Computed values

cubic Hf3N4 in I-43d
functional: GGA-PBEsol
ΔH_f: -1.71 eV/atom

Pt10PdAu in C2/m, No. 12
functional: optB88-vdW
remark: doubtful: it includes the strain energy of another functional's geometry
ΔH_f: 0.04 eV/atom

ScPt2Cu in I4/mmm, No. 139
functional: r2SCAN meta-GGA
ΔH_f: -0.93 eV/atom

La2CuSi in Pmmm
functional: r2SCAN meta-GGA
ΔH_f: -0.35 eV/atom